First-principles data

bixbyite In2O3 (Ia-3), Rh on In's site, charge +2, spin 1, on the In site with 6 O at a mean 2.18 Å, about Ci symmetry, nucleus: In with 6 O at 2.12 to 2.28 Å, 3.35 Å from the atom with the most spin, mean of 2 alike
functional: DD-PBE0 on HSE06 geometries
NQCC of ¹¹⁵In: 156 MHz
Voronoi spin population of the atom: -0.001 electrons

monoclinic IGZO (P2/m), W dopant on an In site complexed with a missing In atom (W_In–v_In), Ga and Zn ordered in rows, charge -1, spin 1/2, on the In site with 6 O at a mean 2.19 Å and the In site with 6 O at a mean 2.19 Å, about C1 symmetry, nucleus: In with 6 O at 2.15 to 2.25 Å, 3.35 Å from the atom with the most spin
functional: r2SCAN on HSE06 geometries
remark: sensitive to the k-mesh
NQCC of ¹¹⁵In: 145 MHz
Voronoi spin population of the atom: 0.018 electrons